Calculations on NaTe2O6 [No. 227] with r²SCAN yield a density of states within about 0.4 eV of the Fermi energy of 0.062 states/eV per atom.

With r²SCAN, we obtain for Zn5SSe2Te2 [Imm2] a formation energy of -0.72 eV per atom.

Calculations on ordered Mo0.5W0.5S2 [No. 12] (biaxial ε_∥ = +1%, (100) plane) with PBE+D3(BJ) yield a longest S bond length in the first coordination shell of 2.414 Å and a strain component in the direction normal to (100) of -0.321 %.

Calculations on NaLaHf2S6 [Amm2] with r²SCAN (remark: doubtful: it includes the strain energy of another functional's geometry) yield a formation energy of -1.81 eV per atom.